Calculated properties

With ωB97X-D3(BJ), we obtain for gaseous AlBr3(thf) (name: tribromo(tetrahydrofuran)aluminium) a θ$_{max}$(Br–Al–O) of 103 deg.